Simulation summary

We ran r2SCAN on PtWNb6 in I4/mmm, No. 139 and found that its density of states within about 0.2 eV of the Fermi level is 0.721 states/eV per atom. We ran LDA on LiAgSrSi2 in I-4m2, No. 119 and found that its density of states within about 0.2 eV of the Fermi level is 0.331 states/eV per atom.